DFT results

[r2SCAN] monoclinic CsRbAuF6 (space group Cm), ε_biax = +3% in the (010) plane, all other strains zero (remark: without LO-TO splitting): highest Γ-point phonon frequency = 571 cm^-1
[r2SCAN+SOC] Zr3Ti6CN2 (space group C2/m), +2.4% biaxial strain in the (001) plane: density of electronic states g(E) within roughly 0.4 eV on either side of the Fermi level = 0.670 states/eV per atom, strain energy E_s = 15.35 meV atom⁻¹, mean in-plane normal stress in the tension-positive convention = 6.393 GPa